DFT results

We ran DD-r2SCAN on a H$_{\mathrm{i}}$ center in 2H-tungsten diselenide (space group P6$_{3}$/mmc) (μ$_{tot}$(q = +1) = 0 μB, μ$_{tot}$(q = 0) = 1 μB) (remark: from an extrapolated curve; such barriers missed their lab check, and real ones can be far lower) and found that its classical electron capture barrier at charge +1 from the configuration coordinate diagram is 0.01 eV, its Marcus-theory energy barrier to electron capture, initial charge +1 is 0.00 eV and its hole capture barrier from Marcus theory (initial charge state 0) is 0.73 eV.
When an In atom (with a share of the trapped electrons; neighbours O at 2.14, 2.17, 2.23 and 2.30 Å; nearest metal In at 2.92 Å; 1.81 Å from the defect) at an O vacancy holding one H (charge -1; as H on metal; the missing O was bonded to 4 In; nearest metals In at 1.8 Å, In at 1.9 Å, In at 2.1 Å, In at 2.8 Å and Ga at 3.7 Å) in amorphous 5:1:3 indium-gallium-zinc oxide is calculated with LAK ΔSCF on r2SCAN geometries (remark: not checked against measurements; a learned potential made the glass; it may ionize in a larger cell; metals trap two of the electrons, and in HSE06 such forms are almost never as stable as charge +1; without the cell's charged background, about 0.2 eV higher per unit of positive charge), the In 3d binding energy relative to the average for indium in the defect-free film is -0.56 eV.
When layered hexagonal (held flat) AlN with Mg on 25% of the cation sites and Zr on 25% of the cation sites, with the dopants filling adjacent basal planes in turn (Al$_{24}$Mg$_{12}$Zr$_{12}$N$_{48}$ cell at its equilibrium lattice parameters) is calculated with r2SCAN+rVV10 (remark: not checked against measurements), the unit-cell dimension a is 3.547 Å and the c is 4.267 Å.
We ran DFT-r2SCAN on the N-decorated O vacancy close to the interface of Si$_{4}$O$_{5}$N$_{2}$ on Si(001) (0.3 Å into the a-Si$_{4}$O$_{5}$N$_{2}$ from interface 1) (remark: one site in one model; shallow levels aren't counted) and found that its Fermi-level-independent charge state within the band gap of Si is -1 e.